DFT results

## LaCrRh$_6$ (space group P4/mmm)
PBEsol results
electronic density of states near the Fermi level (within about 0.2 eV): 0.940 states/eV per atom
G$_H$: 88.61 GPa
aggregate Young's modulus Y (VRH): 231.5 GPa
C$_{11}$: 315.9 GPa
C$_{12}$: 163.2 GPa
C$_{13}$: 143.8 GPa

## Ga$_3$Al$_2$N$_2$Sb$_3$ (space group Cm)
TASK results
electronic density of states near the Fermi level (within about 0.2 eV): 0.062 states/eV per atom

## Sn$_3$S$_2$Te$_4$ (space group P3m1), uniaxial strain ε = +4.5% along [11-20]
rev-vdW-DF2 results
electronic density of states near the Fermi level (within about 0.2 eV): 0.505 states/eV per atom
uniaxial tensile stress (negative in compression): 0.228 GPa

## Cr$_2$MoCo$_5$ (space group Cmmm)
PBEsol+SOC results
electronic density of states near the Fermi level (within about 0.2 eV): 1.241 states/eV per atom

## TiSe2 (space group P63mc), at 4 GPa
GAM results
electronic density of states near the Fermi level (within about 0.2 eV): 0.357 states/eV per atom

## NiCo$_2$CuAl$_4$ (space group R-3m)
HSE06 results
electronic density of states near the Fermi level (within about 0.2 eV): 0.247 states/eV per atom

## LiIn$_7$ (space group Fm-3m)
HSE06 results
remark: doubtful
electronic density of states near the Fermi level (within about 0.2 eV): 0.385 states/eV per atom

## Ag$_4$Sn (space group C2/m), +3.6% isotropic strain within the (100) plane
GAM results
electronic density of states near the Fermi level (within about 0.2 eV): 0.286 states/eV per atom

## K2IrCl2Br4 (space group I4/mmm)
PBEsol results
electronic density of states near the Fermi level (within about 0.2 eV): 0.754 states/eV per atom

## NiCN$_2$ (nickel cyanamide) (space group P6$_3$/mmc), keeping the PbCN$_2$ lattice
PBEsol+SOC results
remark: doubtful
electronic density of states near the Fermi level (within about 0.2 eV): 0.415 states/eV per atom

## PtNi$_2$Te$_3$Se$_3$ (space group R3), keeping the PtPd$_2$Te$_3$Se$_3$ lattice
rev-vdW-DF2 results
electronic density of states near the Fermi level (within about 0.2 eV): 0.463 states/eV per atom

## Ti$_3$TaCu$_3$ (space group R3m)
r²SCAN results
electronic density of states near the Fermi level (within about 0.2 eV): 0.927 states/eV per atom

## CrPd$_3$ (space group I4/mmm), -2.4% isotropic strain within the (001) plane
rMS-RPBEl results
electronic density of states near the Fermi level (within about 0.2 eV): 1.141 states/eV per atom
spin polarisation near the Fermi level: 58.04 %
largest local magnetic moment (spin contribution): 3.261 μ_B

## Zr$_2$NiGeSi (space group C2/m), +2.4% isotropic strain within the (001) plane
HISS results
electronic density of states near the Fermi level (within about 0.2 eV): 0.358 states/eV per atom

## HfVS2Se2 (space group P-3m1), fixed HfTaS2Se2 cell
r²SCAN+SOC results
electronic density of states near the Fermi level (within about 0.2 eV): 0.300 states/eV per atom
largest local magnetic moment (spin contribution): 1.451 μ_B
largest orbital moment magnitude on any atom: 0.041 μ_B

## ZrTe$_3$ (zirconium tritelluride) (space group P4/mmm)
r²SCAN+SOC results
remark: doubtful
electronic density of states near the Fermi level (within about 0.2 eV): 0.960 states/eV per atom

## epsilon-niobium mononitride (space group P6$_3$/mmc), at p = 1.5 GPa
SCAN results
electronic density of states near the Fermi level (within about 0.2 eV): 0.525 states/eV per atom

## Lu$_2$ZnNi$_2$ (space group Immm), uniaxial strain ε = -4.5% along [100]
MS-B86bl results
electronic density of states near the Fermi level (within about 0.2 eV): 0.697 states/eV per atom

## Hf$_4$BC$_3$ (space group Pm-3m), uniaxial strain ε = +2.4% along [111]
LDA (VWN) results
electronic density of states near the Fermi level (within about 0.2 eV): 0.269 states/eV per atom

## MgCu2GeTe4 (space group Amm2)
PBEsol results
electronic density of states near the Fermi level (within about 0.2 eV): 0.357 states/eV per atom

## Zr2Ag2Tl3Sn (space group Fmmm)
rMS-RPBEl results
electronic density of states near the Fermi level (within about 0.2 eV): 0.410 states/eV per atom

## Hf3Ti3Ge2Si (space group P-62m)
HSE06 results
electronic density of states near the Fermi level (within about 0.2 eV): 0.334 states/eV per atom

## SnMoSSe$_3$ (space group Pm)
HSE06 results
electronic density of states near the Fermi level (within about 0.2 eV): 0.136 states/eV per atom

## B2 NiHf (space group Pm-3m)
LDA results
electronic density of states near the Fermi level (within about 0.2 eV): 0.877 states/eV per atom
Fermi velocity averaged over the Fermi surface: 5.028 10⁵ m/s
G$_H$: 42.25 GPa
aggregate Young's modulus Y (VRH): 117.4 GPa
C$_{11}$: 225.0 GPa
C$_{12}$: 152.8 GPa